With RPBE, we obtain for B substituting for Si at the coincidence interface of Si-terminated CoSi2(111) with bcc Ta(110) (one solute atom per 1.22 nm², matched at 5:8 surface cells, rotated by 24.7°, Ta strained by 0.5% and -1.5%) (remark: the same calculation in r2SCAN missed its lab check; an idealized interface, with no sites tried inside the Ta; the conductor would break within itself first) a Rice-Wang change in the work of separation per solute atom (negative if embrittling) (solute on the CoSi2 fracture surface) of 0.56 eV.

Calculations on Si substitution for Hf at the (100) twin boundary in m-HfO2 (charge state 0, one solute atom per 1.10 nm²) with r²SCAN (remark: not checked against measurements) yield a Rice-Wang change in the work of separation per solute atom (negative if embrittling) (solute at its most stable site on either fracture surface) of -1.45 eV, a change in the work of separation per area (solute at its most stable site on either fracture surface) of -0.21 J/m² and a free-surface segregation energy from a substitutional site in bulk HfO2 (negative if bound) (solute at its most stable site on either fracture surface) of -1.51 eV.

Calculations on chlorine segregated at the Ru(0001)∥N-terminated WC-type TaN(0001) coincidence interface (Γ = 1/1.01 atoms/nm², 16:13 interface supercell, twisted by 13.9°, TaN lattice strained 2.2% and 2.2%) with PBEsol (remark: the same calculation in r2SCAN missed its lab check; an idealized interface, with no sites tried inside the TaN; the fracture surfaces are metastable) yield a Rice-Wang change in the work of separation per solute atom (negative if embrittling) (solute on the Ru fracture surface) of -3.91 eV.

With r²SCAN, we obtain for H on an interstitial site of the Al-terminated θ-CuAl2(001) / N-terminated WC-type TaN(0001) coincidence interface (Γ = 1/1.08 atoms/nm², 3:15 interface supercell, twisted by 15°, TaN lattice strained 0.1% and -3.7%) (remark: this method missed its lab check; an idealized interface, with no sites tried inside the TaN; the fracture surfaces are metastable; the conductor would break within itself first) a Rice-Wang change in the work of separation per solute atom (negative if embrittling) (solute on the CuAl2 fracture surface) of -0.23 eV and a change in the work of separation per area (solute on the CuAl2 fracture surface) of -0.03 J/m².

Calculations on substitution of Si by Ti at the coincidence interface formed by the Si-terminated (111) surface of CoSi2 and the (0001) surface of Ru (1 solute per 0.86 nm², 7:13 surface unit cell match, twist angle 5.2°, Ru strain 2% and 2%) with PBEsol (remark: the same calculation in r2SCAN missed its lab check; an idealized interface, with no sites tried inside the Ru; the conductor would break within itself first) yield a Rice-Wang change in the work of separation per solute atom (negative if embrittling) (solute on the CoSi2 fracture surface) of 0.24 eV.

Calculations on Zr at the Mo(110)/TiN(111) coincidence interface with N-terminated TiN (Γ = 1/0.98 atoms/nm², 14:13 interface supercell, twisted by 0.8°, TiN lattice strained 0.2% and -2.7%) with RPBE (remark: the same calculation in r2SCAN missed its lab check; an idealized interface, with no sites tried inside the TiN; the fracture surfaces are metastable) yield a Rice-Wang change in the work of separation per solute atom (negative if embrittling) (solute on the Mo fracture surface) of 0.23 eV.

With r²SCAN, we obtain for Ti on the Al site at the Σ11 (113)[1-10] symmetric tilt grain boundary in L1_2 Al3Sc (area per solute atom of 1.11 nm²) (remark: not checked against measurements) a Rice-Wang change in the work of separation per solute atom (negative if embrittling) (solute left where the cleavage finds it) of 1.39 eV, a change in the work of separation per area (solute left where the cleavage finds it) of 0.20 J/m² and a free-surface segregation energy from a substitutional site in bulk Al3Sc (negative if bound) (solute left where the cleavage finds it) of 1.10 eV.

With PBEsol, we obtain for La segregant at the coincidence interface between Cu(111) and β-Si3N4(0001) (Γ = 1/0.50 atoms/nm², 9:1 interface supercell, twisted by 0°, Si3N4 lattice strained -0.3% and -0.3%) (remark: the same calculation in r2SCAN missed its lab check; an idealized interface, with no sites tried inside the Si3N4; the conductor would break within itself first; the fracture surfaces are metastable; includes a transfer of charge that parted faces wouldn't have) a Rice-Wang change in the work of separation per solute atom (negative if embrittling) (solute on the Si3N4 fracture surface) of -2.52 eV.

Calculations on the Rh(111)/Si-terminated 3C-SiC(111) coincidence interface containing Zr (Γ = 1/0.75 atoms/nm², 4:3 interface supercell, twisted by 30°, SiC lattice strained 0.7% and 0.7%) with r²SCAN (remark: this method missed its lab check; an idealized interface, with no sites tried inside the SiC; the conductor would break within itself first) yield a Rice-Wang change in the work of separation per solute atom (negative if embrittling) (solute on the Rh fracture surface) of -0.11 eV and a change in the work of separation per area (solute on the Rh fracture surface) of -0.02 J/m².

Calculations on Ar at the Σ13 (431)[-111] symmetric tilt grain boundary in bcc Mo (one solute atom per 1.01 nm²) with PBEsol (remark: only its sign in r2SCAN was checked against measurements) yield a Rice-Wang change in the work of separation per solute atom (negative if embrittling) (solute at its most stable site on either fracture surface) of -6.34 eV.

Calculations on Ru at the coincidence interface of Rh(111) with TiN(001) (one solute atom per 1.00 nm², matched at 16:11 surface cells, rotated by 4.3°, TiN strained by 2.4% and -0.8%) with r²SCAN (remark: this method missed its lab check; an idealized interface, with no sites tried inside the TiN; the host has moments that may be an artifact) yield a Rice-Wang change in the work of separation per solute atom (negative if embrittling) (solute on the Rh fracture surface) of -0.10 eV and a change in the work of separation per area (solute on the Rh fracture surface) of -0.02 J/m².

Calculations on hcp Ru (11-21)[1-100] symmetric tilt grain boundary containing Nb (area per solute atom of 0.84 nm²) with PBEsol (remark: only its sign in r2SCAN was checked against measurements) yield a Rice-Wang change in the work of separation per solute atom (negative if embrittling) (solute left where the cleavage finds it) of -0.29 eV.

With r²SCAN, we obtain for Li at the Σ3 (111)[1-10] symmetric tilt grain boundary in fcc Cu (one solute atom per 0.66 nm²) (remark: only its sign was checked against measurements) a Rice-Wang change in the work of separation per solute atom (negative if embrittling) (solute at its most stable site on either fracture surface) of -0.79 eV and a change in the work of separation per area (solute at its most stable site on either fracture surface) of -0.19 J/m².

Calculations on substitutional Cu on the Ni sublattice at the Σ5 (210)/[001] STGB in fluorite NiSi2 (area per solute atom of 1.30 nm²) with r²SCAN (remark: not checked against measurements; the fracture surfaces are metastable; the cut leaves faces that lie above the crystal's plain ones) yield a Rice-Wang change in the work of separation per solute atom (negative if embrittling) (solute at its most stable site on either fracture surface) of -0.58 eV, a change in the work of separation per area (solute at its most stable site on either fracture surface) of -0.07 J/m² and a free-surface segregation energy from a substitutional site in bulk NiSi2 (negative if bound) (solute at its most stable site on either fracture surface) of -1.85 eV.

Calculations on interstitial N at the coincidence interface of B20 CoSi(001) with bcc Ta(110) (1 solute per 1.15 nm², 6:15 surface unit cell match, twist angle 1°, Ta strain 2.7% and -3.2%) with r²SCAN (remark: this method missed its lab check; an idealized interface, with no sites tried inside the Ta; r2SCAN probably overstates its magnetism; the host has moments that may be an artifact; the interface was relaxed in a higher electronic state; the conductor would break within itself first) yield a Rice-Wang change in the work of separation per solute atom (negative if embrittling) (solute on the Ta fracture surface) of -0.97 eV and a change in the work of separation per area (solute on the Ta fracture surface) of -0.13 J/m².

Calculations on the Ir(111)/Si-terminated 3C-SiC(111) coincidence interface containing Ta (Γ = 1/0.77 atoms/nm², 4:3 interface supercell, twisted by 30°, SiC lattice strained 1.9% and 1.9%) with PBEsol (remark: the same calculation in r2SCAN missed its lab check; an idealized interface, with no sites tried inside the SiC; the conductor would break within itself first) yield a Rice-Wang change in the work of separation per solute atom (negative if embrittling) (solute on the Ir fracture surface) of -0.14 eV.

Calculations on F at the Cu(111)/Ta2N(0001) coincidence interface (trigonal Ta2N, Ta-terminated) (Γ = 1/0.72 atoms/nm², 13:9 interface supercell, twisted by 13.9°, Ta2N lattice strained -1.2% and -1.2%) with PBEsol (remark: the same calculation in r2SCAN missed its lab check; an idealized interface, with no sites tried inside the Ta2N; the conductor would break within itself first) yield a Rice-Wang change in the work of separation per solute atom (negative if embrittling) (solute on the Cu fracture surface) of -1.35 eV.

Calculations on Mg at the coincidence interface of Rh(111) with β-Si3N4(0001) (one solute atom per 1.56 nm², matched at 25:3 surface cells, rotated by 30°, Si3N4 strained by 2% and 2%) with PBEsol (remark: the same calculation in r2SCAN missed its lab check; an idealized interface, with no sites tried inside the Si3N4; the fracture surfaces are metastable; includes a transfer of charge that parted faces wouldn't have) yield a Rice-Wang change in the work of separation per solute atom (negative if embrittling) (solute on the Si3N4 fracture surface) of 0.13 eV.

Calculations on H solute at the Σ5(210)[001] STGB in fcc Al (area per solute atom of 0.89 nm²) with r²SCAN (remark: only its sign was checked against measurements) yield a Rice-Wang change in the work of separation per solute atom (negative if embrittling) (solute at its most stable site on either fracture surface) of -0.53 eV and a change in the work of separation per area (solute at its most stable site on either fracture surface) of -0.10 J/m².

With RPBE, we obtain for interfacial Cu at coincident Mo(110)/Ti(0001) (1 solute per 1.05 nm², 15:14 surface unit cell match, twist angle 0.4°, Ti strain 1.4% and -0.6%) (remark: the same calculation in r2SCAN missed its lab check; an idealized interface, with no sites tried inside the Ti; the partner has distorted; may depend strongly on the coverage; the host has moments that may be an artifact) a Rice-Wang change in the work of separation per solute atom (negative if embrittling) (solute on the Mo fracture surface) of 0.36 eV.

With r²SCAN, we obtain for Mg in bcc W at the Σ = 3 symmetric tilt boundary, GB plane (112), rotation axis [1-10] (area per solute atom of 0.74 nm²) (remark: only its sign was checked against measurements) a Rice-Wang change in the work of separation per solute atom (negative if embrittling) (solute at its most stable site on either fracture surface) of -2.06 eV and a change in the work of separation per area (solute at its most stable site on either fracture surface) of -0.45 J/m².

Calculations on B at the coincidence interface of Cu(111) with Ta-terminated rock-salt TaN(111) (one solute atom per 0.72 nm², matched at 13:9 surface cells, rotated by 13.9°, TaN strained by -2.3% and -2.3%) with PBEsol (remark: the same calculation in r2SCAN missed its lab check; an idealized interface, with no sites tried inside the TaN; the partner has distorted; the conductor would break within itself first) yield a Rice-Wang change in the work of separation per solute atom (negative if embrittling) (solute on the TaN fracture surface) of 0.28 eV.

Calculations on Co in the symmetric tilt Σ3(111)/[1-10] GB of fcc Ir (area per solute atom of 0.77 nm²) with RPBE (remark: only its sign in r2SCAN was checked against measurements) yield a Rice-Wang change in the work of separation per solute atom (negative if embrittling) (solute at its most stable site on either fracture surface) of -0.08 eV.

Calculations on Mo substituting for Ru at the coincidence interface of RuAl(110) with Ta-terminated WC-type TaN(0001) (one solute atom per 1.51 nm², matched at 6:10 surface cells, rotated by 24.7°, TaN strained by 1.6% and -0.5%) with r²SCAN (remark: this method missed its lab check; an idealized interface, with no sites tried inside the TaN; its electronic state is unsure; the host has moments that may be an artifact; the conductor would break within itself first) yield a Rice-Wang change in the work of separation per solute atom (negative if embrittling) (solute on the TaN fracture surface) of 0.34 eV and a change in the work of separation per area (solute on the TaN fracture surface) of 0.04 J/m².

Calculations on interstitial fluorine at the Σ = 11 (113)[1-10] symmetrical tilt grain boundary in fluorite-type CoSi2 (area per solute atom of 0.94 nm²) with RPBE (remark: not checked against measurements; it's nearly two separate defects in one place; on the faces it's nearly two separate defects; the fracture surfaces are metastable) yield a Rice-Wang change in the work of separation per solute atom (negative if embrittling) (solute left where the cleavage finds it) of -1.49 eV.

With PBEsol, we obtain for Al substituting for Ni at the coincidence interface of Si-terminated NiSi2(111) with O-terminated α-quartz SiO2(0001) (Γ = 1/0.88 atoms/nm², 7:4 interface supercell, twisted by 19.1°, SiO2 lattice strained 2.4% and 2.4%) (remark: the same calculation in r2SCAN missed its lab check; an idealized interface, with no sites tried inside the SiO2; the partner has distorted; the conductor would break within itself first; the bare oxygen-rich face may have a lower form) a Rice-Wang change in the work of separation per solute atom (negative if embrittling) (solute on the NiSi2 fracture surface) of -1.28 eV.

Calculations on fcc Au Σ11 (113)[1-10] symmetric tilt grain boundary containing N solute (area per solute atom of 0.71 nm²) with RPBE (remark: only its sign in r2SCAN was checked against measurements) yield a Rice-Wang change in the work of separation per solute atom (negative if embrittling) (solute left where the cleavage finds it) of -0.59 eV.

Calculations on Th at the coincidence-site interface joining Ir(111) to TiN(001) (Γ = 1/1.02 atoms/nm², 16:11 interface supercell, twisted by 4.3°, TiN lattice strained 3.6% and 0.3%) with RPBE (remark: the same calculation in r2SCAN missed its lab check; an idealized interface, with no sites tried inside the TiN) yield a Rice-Wang change in the work of separation per solute atom (negative if embrittling) (solute on the TiN fracture surface) of 2.96 eV.

With r²SCAN, we obtain for Ru-for-Ti substitution at the coherent TiSi2(C54)(001)/O-terminated SiO2(α-quartz)(0001) interface (1 solute atom/0.59 nm², supercell matching 1:1 surface cells, rotation θ = 0.1°, ε(SiO2) = -2.9%, -3.4%, with a < b < c) (remark: this method missed its lab check; an idealized interface, with no sites tried inside the SiO2; the host has moments that may be an artifact; the conductor would break within itself first; the fracture surfaces are metastable; the bare oxygen-rich face may have a lower form) a Rice-Wang change in the work of separation per solute atom (negative if embrittling) (solute on the TiSi2 fracture surface) of -0.34 eV and a change in the work of separation per area (solute on the TiSi2 fracture surface) of -0.09 J/m².

Calculations on substitution of Si by Ru at the coincidence interface formed by the Si-terminated (111) surface of CoSi2 and the (0001) surface of Ti (1 solute per 0.86 nm², 7:12 surface unit cell match, twist angle 10.9°, Ti strain -2.2% and -2.2%) with PBEsol (remark: the same calculation in r2SCAN missed its lab check; an idealized interface, with no sites tried inside the Ti; the partner has distorted; a lower, rearranged form isn't counted; the interface was relaxed in a higher electronic state; the conductor would break within itself first) yield a Rice-Wang change in the work of separation per solute atom (negative if embrittling) (solute on the Ti fracture surface) of 0.37 eV.

Calculations on substitutional W (for Ni) at the NiAl(110)‖BLG coincidence interface (1 solute per 1.04 nm², 9:20 surface-cell coincidence, twist 30°, graphene strain 0.8% and -1.2%) with rev-vdW-DF2 (remark: the same calculation in r2SCAN missed its lab check; an idealized interface, with no sites tried inside the graphene) yield a Rice-Wang change in the work of separation per solute atom (negative if embrittling) (solute on the NiAl fracture surface) of 0.05 eV.

Calculations on Pd at the Σ5 (210)[001] symmetric tilt grain boundary in fcc Rh (one solute atom per 0.81 nm²) with RPBE (remark: only its sign in r2SCAN was checked against measurements) yield a Rice-Wang change in the work of separation per solute atom (negative if embrittling) (solute at its most stable site on either fracture surface) of -0.40 eV.